Calculated properties

With rev-vdW-DF2, we obtain for CH3CH(CH3)CHC(CH3)CH3* → CH3C(CH3)CHC(CH3)CH3* + H* on Ru(10-11) a C-H bond length in the transition state (breaking bond) of 1.40 Å, a magnitude of the TS imaginary frequency with the slab atoms held fixed of 479 cm⁻¹, a net Bader charge of the adsorbate at the transition state of -0.28 e and a zero-point vibrational energy correction to the forward reaction barrier of -0.11 eV.